Simulation summary

Calculations on baddeleyite-type hafnium dioxide (at 5 GPa) with GGA-PBEsol yield a longest distance from Hf to its first shell of neighbours of 2.199 Å and a change in volume of -2.875 %.
With r²SCAN, we obtain for HfZrTi2O8 in C2/m (+1% biaxial strain in the (100) plane) a longest distance from Hf to its first shell of neighbours of 2.092 Å and a strain normal to the (100) plane of -1.230 %.
Calculations on VTi2Hf2N5 in C2/m (-1% biaxial strain in the (001) plane) with r²SCAN yield a longest distance from Hf to its first shell of neighbours of 2.290 Å and a strain normal to the (001) plane of 0.706 %.
Calculations on W2HfCN2 in P3m1 (at 12 GPa) with r²SCAN (remark: doubtful) yield a longest distance from Hf to its first shell of neighbours of 2.212 Å.
Calculations on Ti2HfCN2 in Imm2 (+1% uniaxial strain along [100]) with GGA-PBEsol yield a longest distance from Hf to its first shell of neighbours of 2.227 Å and a mean transverse strain of -0.215 %.
Calculations on HfZrTi2Si4 in Pm (-1.5% uniaxial strain along [001]) with GGA-PBE yield a longest distance from Hf to its first shell of neighbours of 2.818 Å and a mean transverse strain of 0.431 %.
Calculations on ordered Hf0.5Ti0.5Mo in P2/m (at 1.5 GPa) with GGA-PBEsol yield a longest distance from Hf to its first shell of neighbours of 3.213 Å and a change in volume of -0.814 %.
Calculations on ordered Hf0.5Zr0.5TaTe4 in P2/m (+1.2% uniaxial strain along [010]) with r2SCAN+D3(BJ) yield a longest distance from Hf to its first shell of neighbours of 2.860 Å and a mean transverse strain of -0.266 %.
With GGA-PBEsol, we obtain for TaHfN2 in Amm2 (+3% uniaxial strain along [001]) a longest distance from Hf to its first shell of neighbours of 2.290 Å and a mean transverse strain of -0.664 %.
With GGA-PBEsol, we obtain for Hf4CN3 in Cmmm (-1.5% uniaxial strain along [100]) a longest distance from Hf to its first shell of neighbours of 2.281 Å and a mean transverse strain of 0.359 %.
With r²SCAN, we obtain for HfSnSi2O8 in Imm2 a longest distance from Hf to its first shell of neighbours of 2.062 Å.
Calculations on SnHfS3O in Cm (+3.6% uniaxial strain along [010]) with r²SCAN yield a longest distance from Hf to its first shell of neighbours of 2.197 Å and a mean transverse strain of -0.671 %.
With GGA-PBE, we obtain for Hf2BiLiO6 in C2/m (+1.6% biaxial strain in the (001) plane) a longest distance from Hf to its first shell of neighbours of 2.108 Å and a strain normal to the (001) plane of -1.578 %.
With r²SCAN, we obtain for Hf3CN2 in P2/m (+2% biaxial strain in the (100) plane) a longest distance from Hf to its first shell of neighbours of 2.332 Å and a strain normal to the (100) plane of -1.069 %.
With GGA-PBEsol, we obtain for Hf4Ti4CN7 in Amm2 (at 5 GPa) a longest distance from Hf to its first shell of neighbours of 2.234 Å and a change in volume of -1.697 %.
With GGA-PBEsol, we obtain for Hf3NbO8 in C222 (+2.4% uniaxial strain along [100]) a longest distance from Hf to its first shell of neighbours of 2.111 Å and a mean transverse strain of -1.051 %.